According to LAK on r2SCAN geometries, the 18 In atoms in a-InGaZnO (In:Ga:Zn = 1:1:2) (no defects, quench #8) (remark: such values missed their lab check, which had only other elements; a learned potential made the glass) has an all-site mean magnitude of C_Q (e²qQ/h) for ¹¹⁵In of 204 MHz, a mean abs(C_Q) of ¹¹⁵In (8 sites, In–O CN = 5) of 211 MHz and a mean abs(C_Q) of ¹¹⁵In (8 sites, In–O CN = 6) of 170 MHz.
At the LAK on r2SCAN geometries level, the 24 In atoms in a-InGaZnO (In:Ga:Zn = 2:3:1) (no defects, quench #7) (remark: such values missed their lab check, which had only other elements; a learned potential made the glass) shows an all-site mean magnitude of C_Q (e²qQ/h) for ¹¹⁵In of 190 MHz, a mean abs(C_Q) of ¹¹⁵In (12 sites, In–O CN = 5) of 208 MHz and a mean abs(C_Q) of ¹¹⁵In (10 sites, In–O CN = 6) of 178 MHz.